Computed values

| Compound | Space group | Case | Functional | Remark | Energy of substitution [eV] |
|---|---|---|---|---|---|
| tetragonal Al2CrCuIr2Zr2 | P-4m2 | Pt(Ir) center (site 2 of 2), substitution level 1/8 | r2SCAN meta-GGA | - | -0.06 |
| cubic Fe13Ge3 | Pm-3m | Os(Fe) center (site 2 of 4), substitution level 1/26 | r2SCAN meta-GGA | - | 0.83 |
| Sc2Ge | P4/nmm | Sn substituting for Ge, 1 in 8 | PET-OMat-S (machine-learned potential) | - | 0.44 |
| tetragonal MgO4V2 | I41/amd | Pt(V) center, substitution level 1/8 | BEEF-vdW | doubtful: it includes the strain energy of another functional's geometry | 6.00 |
| tetragonal Au2CuIn | I-4m2 | Hg(In) center, substitution level 1/9 | BEEF-vdW | doubtful: it includes the strain energy of another functional's geometry | 0.75 |
| orthorhombic Ca2GaNi3Si4 | C222 | Pd(Ni) center (4-fold site), substitution level 1/9 | r2SCAN meta-GGA | - | -0.65 |
| monoclinic PSZr | C2/m | Br(S) center, substitution level 1/10 | PET-OMat-S (machine-learned potential) | - | 0.35 |
| HfTiGa2 | P4/mmm | W substituting for Hf, 1 in 8 | HSE06 hybrid DFT | - | 1.19 |
| tetragonal Cr5N4Nb3 | P4mm | Ti(Cr) center (site 2 of 5), substitution level 1/20 | SevenNet-0 (machine-learned potential) | - | -0.07 |
| cubic AgCaInY | F-43m | Pb(In) center, substitution level 1/8 | r2SCAN meta-GGA | - | -0.42 |
| tetragonal P2SrZn2 | I4/mmm | Al(Zn) center, substitution level 1/10 | vdW-DF2 | - | -0.02 |
| trigonal PtSc6Sn2 | P31m | Sb(Sn) center, substitution level 1/12 | DFT (PBEsol) | - | -0.50 |
| η-Ni2OTi4 | - | Sn(Ti) center (16-fold site), substitution level 1/16 | r2SCAN meta-GGA | doubtful | 1.54 |
| monoclinic As2LaMgNi2 | C2/m | In(Mg) center, substitution level 1/4 | DFT-LDA | doubtful: it includes the strain energy of another functional's geometry | 1.09 |
| monoclinic Cd2SeTe | Cm | Al(Cd) center (site 3 of 4), substitution level 1/16 | PET-OMat-S (machine-learned potential) | - | 0.18 |
| PtSSe | - | I(Se) center in a sheet, substitution level 1/12 | AM05 | doubtful: it includes the strain energy of another functional's geometry | 1.10 |
| tetragonal AlInZr2 | P4/mmm | Zn(Al) center, substitution level 1/8 | HSE06 hybrid DFT | doubtful: it includes the strain energy of another functional's geometry | 0.59 |
| trigonal Pb2Se5Sn4Te | P3m1 | Au(Sn) center (site 2 of 4), substitution level 1/12 | HSE06 hybrid DFT | doubtful: the cells may differ in a second way, such as a distortion that only some of them made, so their differences needn't come from the stated change | 1.20 |
| monoclinic AgO4Ru | C2/c | Mn(Ru) center, substitution level 1/4 | r2SCAN meta-GGA | doubtful | -1.92 |
| tetragonal Ca5GaGe2 | I4/mcm | Sn(Ga) center, substitution level 1/4 | r2SCAN+SOC | doubtful: it includes the strain energy of another functional's geometry | -1.29 |
| trigonal Ba3Nb2O9Sr | P-3m1 | Mg(Nb) center, substitution level 1/4 | r2SCAN meta-GGA | doubtful: two programs disagree under PBEsol | 8.23 |
| trigonal Mo2S8TiW | P3m1 | Nb(Mo) center (site 1 of 2), substitution level 1/6 | HSE06+D3(BJ) | - | -0.54 |
| orthorhombic AuBa2Pd4Sn3 | C222 | Sb(Sn) center (5-fold site), substitution level 1/9 | r2SCAN meta-GGA | - | -0.43 |
| double perovskite Ba2CdWO6 | Fm-3m | Li substituting for Cd, 1 in 4 | r2SCAN+D3(BJ) | doubtful | 0.32 |
| L21 AlHfNi2 | - | Zr(Hf) center, substitution level 1/8 | SevenNet-0 (machine-learned potential) | - | 0.18 |
| Mg6ZrO8 | Fm-3m | P substituting for O (5-fold site), 1 in 32 | DFT (PBEsol) | - | 7.03 |
| cubic GaIr2Zn | Fm-3m | Cd(Ga) center, substitution level 1/8 | DFT (PBEsol) | - | 1.96 |
| tetragonal BaIn2O4 | I41/amd | N(O) center, substitution level 1/16 | DFT (PBEsol) | - | 4.74 |
| ZrTi2N3 | P-3m1 | Hf substituting for Zr, 1 in 8 | PET-OMat-S (machine-learned potential) | - | -0.12 |
| tetragonal Al5PtTi | P4/mmm | Ge(Al) center (12-fold site), substitution level 1/20 | mBEEF | - | 0.66 |
| tetragonal CaIn5Pd | P4/mmm | Sn(In) center (11-fold site), substitution level 1/20 | vdW-DF3-opt2 | doubtful: it includes the strain energy of another functional's geometry | 0.12 |
| RhTe6Br3 | R-3c | Se substituting for Br, 1 in 12 | DFT (PBEsol) | doubtful: it includes the strain energy of another functional's geometry | 1.60 |